Compound & System & Theory & Remark & Shortest O–Mo bond [Å] & Length of the longest oxygen–molybdenum bond [Å] & O(surface)-Ga(adsorbate) bond distance [Å] \\
\hline
(110) surface of molybdenum with a 2×1 superstructure of oxygen in threefold hollows at half-monolayer coverage & surface O atom (bonded to 3 Mo, and to Ga of the adsorbate; 0.2 Å above the adsorbate-free surface's top heavy atom; one of 2 alike) beside reacted GaEt3 (split into C4H10Ga (on O) and C2H5 (on Mo)), coverage 0.89 per nm² & r2SCAN+rVV10 & other products may be lower & 2.08 & 2.21 & 2.03 \\